r2SCAN0 run on CuMg7Sc16O32 in #215 (remark: the magnetic order is undecided) finished: maximum local moment m_max = 0.85 μB, saturation magnetization = 0.02 T